Task: estimate the rev-vdW-DF2 result for the band of the Mo-Cl stretch of Cl bonded to Mo (mixed with the skeletal bend at Mo bonded to three Cl and two O; one mode per cell) at the reacting site before the step O-MoOCl3* + H2S → O-MoOCl2(SH)* + HCl (earlier: MoOCl4 binds at O-H and loses Cl as HCl) on α-cristobalite SiO2(101) with 4.9 single silanols per nm² (1.6 nm² cell) (remark: not checked against measurements; less sure, as it couples to atoms that were held).
Answer: infrared intensity (per cell, field normal to the surface) 1.2 km/mol

Task: estimate the LAK on r2SCAN geometries result for a metal with a share of the trapped electrons at an O vacancy holding one H (charge -1; with two electrons trapped on metals) in a-InGaZnO4 obtained at a quenching rate of 3 K ps⁻¹ (remark: such values missed their lab check; a learned potential made the glass; some sites may ionize in a larger cell; some sites include a lasting rearrangement of the glass; most sites are probably less stable than at charge +1).
Answer: size of the quadrupole coupling C_Q of ⁷¹Ga (mean over 24 sites where that is Ga) 24.5 MHz, size of the quadrupole coupling C_Q of ⁷¹Ga (lowest of 24 sites where that is Ga) 9.8 MHz, size of the quadrupole coupling C_Q of ⁷¹Ga (highest of 24 sites where that is Ga) 51.9 MHz and scatter (1σ) of the size of the quadrupole coupling C_Q of ⁷¹Ga (over 24 sites where that is Ga) 9.8 MHz